Calculations on the (11-20) wurtzite cadmium(II) selenide surface (P63mc) (slab thickness = 6.4 Å) with DFT-PBE yield a CBM depth below vacuum of 4.06 eV. In experiments on CdSe (hexagonal, P63mc), the electron affinity is 4.95 eV.
Calculations on the (110) 3C-carborundum surface (F-43m) (slab thickness 9.2 Å, H-passivated) with DFT (LDA) yield a CBM depth below vacuum of 3.29 eV.
With DFT-PBEsol, we obtain for the (0001) β-trigermanium tetranitride surface (P63/m) (slab thickness = 6.2 Å) a CBM depth below vacuum of 5.04 eV.
With DFT-PBEsol, we obtain for Zn on the Hg site (site 2 of 2) in a sheet of Hg6Si2O7 (8.33% Zn doping) a CBM depth below vacuum of 3.84 eV.
Calculations on the (001) trirutile magnesium ditantalate surface (slab thickness = 18.4 Å) with DFT (LDA) yield a CBM depth below vacuum of 5.21 eV.
With DFT-PBEsol, we obtain for a freestanding sheet of Bi2Sb4Se9 a CBM depth below vacuum of 5.01 eV.
With HSE06@PBE, we obtain for the (010) GeSi2N4 surface (P21/m) (slab thickness = 7.5 Å) a CBM depth below vacuum of 4.53 eV.
Calculations on a sheet of W2MoS3Se3 (Cm) (2 layers) with PBE+D3(BJ) (remark: doubtful) yield a CBM depth below vacuum of 4.02 eV.
Calculations on the (11-20) Rb2PdC2 surface (P-3m1) (slab thickness = 10.7 Å) with DFT-PBE yield a CBM depth below vacuum of 0.46 eV.
With DFT-r2SCAN, we obtain for the (11-20) surface of Al3NPAs (P3m1) (7.3 Å film) a CBM depth below vacuum of 3.79 eV.
With DFT-PBE, we obtain for the (001) clinopyroxene magnesium metagermanate surface (C2/c) (slab thickness = 5.1 Å) a CBM depth below vacuum of 3.75 eV.
With optB88-vdW, we obtain for the (001) surface of ZrGeO4 (I41/a) (7.9 Å film) a CBM depth below vacuum of 3.81 eV.
With HSE06@PBE, we obtain for a sheet of Tl2O a CBM depth below vacuum of 3.84 eV.
Calculations on the (11-20) surface of NbSiC2 (R3m) (6.4 Å film) with optB88-vdW yield a CBM depth below vacuum of 4.38 eV.
Calculations on the (11-20) 9R-zinc monosulfide surface (slab thickness = 7.5 Å) with DFT-PBE yield a CBM depth below vacuum of 3.49 eV. In the lab, ZnS (zincblende, F-43m) shows an electron affinity of 3.9 eV.
With HSE06@PBE, we obtain for the (11-20) lithium gallium disulfide surface (R3m) (slab thickness = 5.4 Å) a CBM depth below vacuum of 3.46 eV.